{"formula": "SnSiGe2", "sg": "R3m", "case": "B substituting for Si (site 2 of 2), 1 in 8", "xc": "PBEsol", "density of electronic states g(E) within roughly 0.4 eV on either side of the Fermi level [states/eV per atom]": 0.101}
{"formula": "LaPtInSi2", "sg": "Pmm2", "xc": "rev-vdW-DF2", "density of electronic states g(E) within roughly 0.4 eV on either side of the Fermi level [states/eV per atom]": 0.321}
{"formula": "NiCuSi", "sg": "F-43m", "xc": "revPBE", "remark": "without LO-TO splitting", "highest phonon wavenumber at q = 0 (without LO–TO splitting) [cm⁻¹]": 302}
{"formula": "Zn3SeTe2", "sg": "Cmc21", "case": "neutral Zn vacancy (site 1 of 3), 24-atom cell, from the pure elements", "xc": "PBE+D3(BJ)", "remark": "doubtful: it includes the strain energy of another functional's geometry", "formation enthalpy [eV]": 2.33}
{"formula": "CoNi4Al5", "sg": "P4/m", "case": "(110) surface, t_film = 13.7 Å", "xc": "PBE", "surface energy [J/m^2]": 2.07}
{"formula": "ordered Ge0.5Si0.5O2", "sg": "Pmn21", "xc": "rigid-ion Morse (force field)", "cell volume per atom [Å³/atom]": 8.9}
{"formula": "rock-salt PbTe", "sg": "Fm-3m", "case": "Se_Te defect, site fraction 1/16", "xc": "SevenNet-l3i5 (machine-learned potential)", "ΔE_sub [eV]": -0.22}
{"formula": "In4PAs2Sb", "sg": "Pmm2", "case": "neutral In vacancy (next to 2 As and 2 P), 32-atom cell", "xc": "PBE", "average outward movement of the atoms coordinating the defect site [Å]": -0.228, "maximum displacement of a host atom from its unrelaxed position [Å]": 0.304}